LDA predicts that Y6C2NTe3 (010) in C2/m (5.6 Å film) (remark: doubtful: it includes the strain energy of another functional's geometry) has a surface energy of 1.62 J/m².
PBEsol+SOC predicts that the (001) surface of neptunium sulfide (NpS2) in P4/nmm (14.9 Å film) has a net moment of 1.04 μB per atom.
r²SCAN gives Rb2KAt3 in P-3m1 a lattice constant a of 5.284 Å and a lattice constant c of 12.97 Å.
PET-OMAD-S (machine-learned potential) predicts that In4Ga3BSb8 in P3m1 has an energy of formation of 0.05 eV per atom.
r²SCAN predicts that a neutral Nb-on-Al antisite (site 1 of 4) in NbMoCoAl9 in P312 (36-atom cell, from the pure elements) (remark: doubtful) has a defect formation energy of -0.42 eV.
PBEsol predicts that Fe substituting for Sn (next to 3 S, 2 Se and 1 Te) in Sn4S3Se2Te3 in Cm (1 in 8) has a density of states within about 0.4 eV of the Fermi level of 0.389 states/eV per atom, a spin polarisation near the Fermi level of -9.14 %, a net spin moment of the cell of 0.599 μB and a largest spin moment on one atom of 0.611 μB.
r²SCAN predicts that CoPTe in Pbca has a mean electron mass of 1.22 electron masses.
r²SCAN+SOC gives a neutral La-on-Ba antisite in Ba3MgLa3Se8 in R-3m (30-atom cell, from the pure elements) (remark: doubtful: it includes the strain energy of another functional's geometry) a defect formation energy of 0.40 eV.
PBEsol gives Pb substituting for In (4-fold site) in Ni3In7 in Im-3m (1 in 28) a substitution energy of 0.37 eV.
PBEsol predicts that the (110) surface of Ti7Nb3 intermetallic in C2/m (13.0 Å film) has a surface energy of 2.12 J/m².
LDA predicts that an ultrathin sheet of AsSe2 in C2 (1 layer) has a mean electron mass of 0.81 electron masses.
PBEsol predicts that Mg2Cd3S3Te2 in R3m has a bulk modulus of 48 GPa.